DFT results

formula; space group; system; method; volume per atom [A^3/atom]
ordered ZnS₀.₅Te₀.₅; P-4m2; biaxially strained by -1.5% in the (001) plane; PBEsol+D3(BJ)+U; 21.9